Computed values

Crystal & Space group & System & Method & Result \\
\hline
D022 NbNi$_{3}$ & - & uniaxial ε_[001] = +2%, ε$_{⊥}$ = 0 & r²SCAN+rVV10 & electronic density of states near the Fermi level (within about 0.2 eV) 0.403 states/eV per atom; average band velocity magnitude at E$_{F}$ 4.169 10⁵ m/s; E(ε) − E(0) 4.958 meV/atom; uniaxial normal stress (compression negative) 6.585 GPa \\
ZrAgAl & I4mm, tetragonal & - & LDA & electronic density of states near the Fermi level (within about 0.2 eV) 0.489 states/eV per atom; average band velocity magnitude at E$_{F}$ 4.376 10⁵ m/s \\
Hf$_{4}$CN$_{3}$ & Cmmm, orthorhombic & lattice fixed to that of Ti$_{4}$CN$_{3}$ & vdW-DF3-opt1 & electronic density of states near the Fermi level (within about 0.2 eV) 0.212 states/eV per atom \\
Mo$_{3}$RhPt$_{2}$ & P4/mmm, tetragonal & lattice fixed to that of Ta$_{3}$RhPt$_{2}$ & HISS+SOC & electronic density of states near the Fermi level (within about 0.2 eV) 0.584 states/eV per atom \\
Ba2Al3Sn & Pmm2 & - & rSCAN & electronic density of states near the Fermi level (within about 0.2 eV) 0.462 states/eV per atom \\
SnGe$_{3}$ & R-3m, rhombohedral & - & HSE06 & electronic density of states near the Fermi level (within about 0.2 eV) 0.025 states/eV per atom \\
Ag$_{3}$Zn$_{5}$ & Cmmm, orthorhombic & - & HSE06 & electronic density of states near the Fermi level (within about 0.2 eV) 0.183 states/eV per atom \\
CsCl-type LaIn & Pm-3m, cubic & - & PBEsol & electronic density of states near the Fermi level (within about 0.2 eV) 0.584 states/eV per atom; average band velocity magnitude at E$_{F}$ 3.277 10⁵ m/s; directionally averaged bare plasma frequency 3.098 eV; direction-averaged ρλ 30.78 10⁻¹⁶ Ω m² \\
VSn$_{2}$S$_{3}$Se$_{3}$ & R3, rhombohedral & +2.4% (0001) biaxial strain & LDA & electronic density of states near the Fermi level (within about 0.2 eV) 0.305 states/eV per atom \\
Ta$_{3}$Ru & Immm, orthorhombic & - & vdW-DF-cx & electronic density of states near the Fermi level (within about 0.2 eV) 0.556 states/eV per atom; average band velocity magnitude at E$_{F}$ 5.071 10⁵ m/s; E − E(P4/mmm) 26.39 meV/atom \\
In$_{2}$S & Cmcm, orthorhombic & -4.5% (001) biaxial strain & vdW-DF-C09 & electronic density of states near the Fermi level (within about 0.2 eV) 0.235 states/eV per atom; E(ε) − E(0) 48.20 meV/atom; average of the two in-plane principal stresses (tension taken as positive) -7.865 GPa \\
Rh$_{2}$In$_{2}$Sn & P-3m1, trigonal & - & PBEsol & electronic density of states near the Fermi level (within about 0.2 eV) 0.435 states/eV per atom; Hill-averaged shear modulus G$_{H}$ 54.47 GPa; VRH Young's modulus 144.3 GPa; elastic constant C$_{11}$ 207.2 GPa; elastic constant C$_{12}$ 105.5 GPa; elastic constant C$_{13}$ 95.31 GPa \\
Y2In2S & R-3m & - & WC & electronic density of states near the Fermi level (within about 0.2 eV) 0.633 states/eV per atom \\
Ca2RhNiZn & Imm2 & at 3 GPa & HSE06 & electronic density of states near the Fermi level (within about 0.2 eV) 0.311 states/eV per atom \\
NaS2F2 & C2/m & - & PBEsol & electronic density of states near the Fermi level (within about 0.2 eV) 0.082 states/eV per atom; Hill-averaged shear modulus G$_{H}$ 15.87 GPa; VRH Young's modulus 40.23 GPa; Poisson's ratio ν$_{H}$ in the Hill approximation 0.268; speed of sound (longitudinal, polycrystalline) 4.438 km s⁻¹; shear sound speed (polycrystalline) 2.500 km s⁻¹ \\
CuTi2As3 & P-4m2 & - & WC & electronic density of states near the Fermi level (within about 0.2 eV) 0.553 states/eV per atom \\